Calculations on CaMg5Pt6 (#65) with PBEsol yield a bulk modulus of 125 GPa.